Ti3VWSi3 (space group P6322) by r²SCAN => theoretical density 6.543 g/cm³, mean NN distance 2.537 Å, lattice parameter a 7.357 Å, cell parameter along the c axis 5.009 Å, average distance d_avg from V to the 8 nearest atoms 2.563 Å, average distance d_avg from W to the 8 nearest atoms 2.563 Å
ordered Sc0.6Ga0.4N (space group R-3m, no. 166) by LDA => theoretical density 5.626 g/cm³, mean NN distance 2.154 Å, lattice parameter a 3.090 Å, cell parameter along the c axis 36.88 Å, average distance d_avg from Ga to the 6 nearest atoms 2.133 Å